DFT results

1. BaCuP (P6̄m2): DFT-PBEsol (remark: without LO-TO splitting) highest optical phonon frequency at Γ 249 cm^-1
2. Ba₂TcH₇ (Cm): hybrid DFT (HSE06) (remark: without LO-TO splitting) highest optical phonon frequency at Γ 1964 cm^-1
3. Mg₄RhAg (P4/mmm), at p = 3 GPa: hybrid DFT (HSE06) (remark: without LO-TO splitting) highest optical phonon frequency at Γ 354 cm^-1
4. Rb2V2Br5Cl (Amm2): hybrid DFT (HSE06) (remark: not the ground state; without LO-TO splitting) highest optical phonon frequency at Γ 290 cm^-1
5. SbInTe₂ (R3̄m): PET-OMAD-S (machine-learned potential) (remark: without LO-TO splitting) highest optical phonon frequency at Γ 128 cm^-1
6. BaSe₃ (P4̄2₁m), at p = 0.5 GPa: DFT-PBEsol (remark: without LO-TO splitting) highest optical phonon frequency at Γ 242 cm^-1
7. TaNbN₂ (Pmm2): PET-MAD-S 1.6 (machine-learned potential) (remark: without LO-TO splitting) highest optical phonon frequency at Γ 647 cm^-1
8. ScSbO₄ (Cmmm): DFT (r2SCAN) (remark: without LO-TO splitting) highest optical phonon frequency at Γ 772 cm^-1